Simulation summary

r2SCAN+rVV10 predicts that GaEt3 adsorbed on hydroxylated anatase TiO2(001), with 4.7 terminal OH per nm² (coverage 0.78 × 10¹⁴ cm⁻², molecular state) (remark: the real surface's reconstruction is left out) has a d_min(Ga_ads-O_surf) of 2.17 Å and a largest Ga-C bond length change upon adsorption of 0.022 Å.
r2SCAN+rVV10 predicts that GaEt3 adsorbed on β-Si3N4(0001) with 6.0 OH and 6.0 NH per nm² (coverage 0.67 × 10¹⁴ cm⁻², molecular state) (remark: the surface is metastable, as it has a lower form) has a d_min(Ga_ads-O_surf) of 2.28 Å and a largest Ga-C bond length change upon adsorption of 0.016 Å.
rev-vdW-DF2 predicts that GaEt3 adsorbed on TiN(111), with a full layer of O in the places of the next N, and H on one O in three (coverage 1.08 per nm², intact) (remark: an idealized termination) has a d_min(Ga_ads-O_surf) of 2.23 Å.
r2SCAN+rVV10 gives GaMe3 adsorbed on hydroxylated hexagonal La2O3(0001), with 10.0 OH per nm² (coverage 0.83 × 10¹⁴ cm⁻², molecular state) (remark: one of several forms of this termination; the surface is metastable, as it has a lower form; a bond of the surface opens) a d_min(Ga_ads-O_surf) of 1.99 Å and a largest Ga-C bond length change upon adsorption of 0.042 Å.
r2SCAN+rVV10 predicts that GaEt3 adsorbed on hydroxylated β-Ga2O3(010), with 5.8 terminal OH and 5.8 bridging OH per nm² (coverage 0.73 × 10¹⁴ cm⁻², molecular state) has a d_min(Ga_ads-O_surf) of 2.12 Å, a largest Ga-C bond length change upon adsorption of 0.024 Å and a largest C-H bond length change upon adsorption of 0.010 Å.
r2SCAN+rVV10 gives GaBr3/α-cristobalite SiO2(101), single-silanol density 4.9 nm⁻² (coverage 0.61 × 10¹⁴ cm⁻², molecular state) a d_min(Ga_ads-O_surf) of 2.01 Å, a shortest O-H···Br hydrogen bond length, from surface H to acceptor Br of 2.44 Å and a largest Br-Ga bond length change upon adsorption of 0.060 Å.
r2SCAN+rVV10 predicts that GaMe3 adsorbed on Si(100)-(2×1), with one OH and one H on each dimer, and every OH on the same side of the row (coverage 0.85 × 10¹⁴ cm⁻², molecular state) has a d_min(Ga_ads-O_surf) of 2.15 Å and a largest Ga-C bond length change upon adsorption of 0.029 Å.
r2SCAN+rVV10 gives GaMe2Cl adsorbed on hydroxylated α-Al2O3(0001), with 15.3 bridging OH per nm² (coverage 0.73 × 10¹⁴ cm⁻², molecular state) a d_min(Ga_ads-O_surf) of 2.06 Å, a shortest O-H···Cl hydrogen bond length, from surface H to acceptor Cl of 2.10 Å, a largest Ga-Cl bond length change upon adsorption of 0.132 Å and a largest Ga-C bond length change upon adsorption of 0.025 Å.
r2SCAN+rVV10 predicts that Ga(NMe2)3 adsorbed on hydroxylated wurtzite ZnO(10-10), with 3.0 terminal OH, 3.0 bridging OH and 3.0 H2O per nm² (coverage 0.75 × 10¹⁴ cm⁻², molecular state) (remark: at best metastable, as a reacted form is lower in r2SCAN+rVV10; a bond of the surface opens) has a d_min(Ga_ads-O_surf) of 1.94 Å, a shortest O-H···N hydrogen bond length, from surface H to acceptor N of 1.74 Å, a largest Ga-N bond length change upon adsorption of 0.086 Å, a largest C-H bond length change upon adsorption of 0.017 Å and a largest C-N bond length change upon adsorption of 0.016 Å.